Calculated properties

compound & system & method & remark & kt² [%] \\
\hline
wurtzite-structure GaN with 50% of its cation sites occupied by Gd & fully relaxed, single Ga₂₄Gd₂₄N₄₈ SQS & DFT (r2SCAN) & not checked against measurements & 14.8 \\
wurtzite GaN carrying Mg on the cation sublattice at 2.08% site occupancy and O on the anion sublattice at 2.08% site occupancy & fully relaxed, single Ga₄₇MgN₄₇O SQS & hybrid DFT (HSE06) & not checked against measurements & 1.7 \\
Li/In co-substituted wurtzite ZnO with cation-site fractions of 25% Li and 25% In & fully relaxed, single Zn₂₄Li₁₂In₁₂O₄₈ SQS & DFT (r2SCAN) & not checked against measurements & 21.5 \\
wurtzite AlN with Lu on 33.3% of the cation sites & (0001) film at -2% biaxial strain, one quasi-random Al32Lu16N48 cell & DFT (r2SCAN) & the same calculation in r2SCAN+rVV10 missed its lab check & 8.0 \\
wurtzite-structure AlN with 41.7% of its cation sites occupied by Sc & film orientation (0001), -2% biaxial strain, Al₂₈Sc₂₀N₄₈ simulation cell, one quasi-random structure & DFT (r2SCAN) & the same calculation in r2SCAN+rVV10 missed its lab check & 12.1 \\
wurtzite-structure Al₀.₇₅Sc₀.₂₅N with 8.33% of its cation sites occupied by La & fully relaxed, single Al₃₂Sc₁₂La₄N₄₈ SQS & DFT-LDA & the same calculation in r2SCAN+rVV10 missed its lab check & 17.5 \\
wurtzite-structure Ga₀.₇₅Sc₀.₂₅N with 16.7% of its cation sites occupied by In & fully relaxed, single Ga₂₈Sc₁₂In₈N₄₈ SQS & hybrid DFT (HSE06) & not checked against measurements & 6.7 \\
wurtzite-structure GaN with 16.7% of its cation sites occupied by In & film orientation (0001), 0% biaxial strain, Ga₄₀In₈N₄₈ simulation cell, one quasi-random structure & DFT (r2SCAN) & not checked against measurements & 1.9 \\
wurtzite AlN with Mg on 8.33% of the cation sites and Ti on 8.33% of the cation sites & (0001) film at +3% biaxial strain, one quasi-random Al40Mg4Ti4N48 cell & r2SCAN+rVV10 & this method missed its lab check & 23.5 \\
wurtzite-structure ZnO with 8.33% of its cation sites occupied by Ca & film orientation (0001), -3% biaxial strain, Zn₄₄Ca₄O₄₈ simulation cell, one quasi-random structure & DFT (PBEsol) & not checked against measurements & 3.8 \\
wurtzite Al₀.₆₇Sc₀.₃₃N with 2.08% of the anions replaced by P & fully relaxed, single Al₃₂Sc₁₆PN₄₇ SQS & DFT-LDA & the same calculation in r2SCAN+rVV10 missed its lab check & 23.5 \\
wurtzite Al₀.₆₇Sc₀.₃₃N with 4.17% of the anions replaced by P & fully relaxed, single Al₃₂Sc₁₆P₂N₄₆ SQS & DFT (PBEsol) & the same calculation in r2SCAN+rVV10 missed its lab check & 16.1 \\
Ga/Lu co-substituted wurtzite AlN with cation-site fractions of 8.33% Ga and 8.33% Lu & fully relaxed, single Al₄₀Ga₄Lu₄N₄₈ SQS & DFT-LDA & the same calculation in r2SCAN+rVV10 missed its lab check & 8.5 \\
wurtzite GaN with Er on 41.7% of the cation sites & stress-free, one quasi-random Ga28Er20N48 cell & hybrid DFT (HSE06) & not checked against measurements & 13.0 \\
wurtzite-structure AlN with 33.3% of its cation sites occupied by Sc & film orientation (0001), -2% biaxial strain, Al₃₂Sc₁₆N₄₈ simulation cell, one quasi-random structure & DFT (PBEsol) & the same calculation in r2SCAN+rVV10 missed its lab check & 12.0 \\
wurtzite AlN carrying Ca on the cation sublattice at 4.17% site occupancy and O on the anion sublattice at 4.17% site occupancy & fully relaxed, single Al₄₆Ca₂N₄₆O₂ SQS & DFT-LDA & the same calculation in r2SCAN+rVV10 missed its lab check & 9.4 \\